First-principles data

r2SCAN, for the best-conducting or the mean polarisation run on Sc3SiTe2 (C2/m) finished: energy of the first plasmon for the polarisation of highest conductivity or averaged over polarisations = 0.86 eV
r2SCAN, for the best-conducting or the mean polarisation run on tetragonal Y4Ge2N (I4/mmm) (remark: above a zero of ε1 at 1.05 eV that is too damped to count) finished: energy of the first plasmon for the polarisation of highest conductivity or averaged over polarisations = 13.99 eV